Simulation summary

reaction Co(acac)2* → Co(CH3C(O)CHC(CH2)O)(acac)* + H* on Co/Si-terminated CoSi(100), acac: acetylacetonate by harmonic transition-state theory on r2SCAN+rVV10//rev-vdW-DF2 (remark: the same calculation in rev-vdW-DF2 missed its lab check on barriers; may be bound too weakly, as this method favours another spin; the slab's lower magnetic state isn't used) => decadic logarithm of the forward rate coefficient in s⁻¹ at 200 °C 6.7, decadic logarithm of the forward rate coefficient in s⁻¹ at 300 °C 7.5, decadic logarithm of the forward rate coefficient in s⁻¹ at 400 °C 8.1, log10 of the reactive sticking coefficient at 300 °C 0.0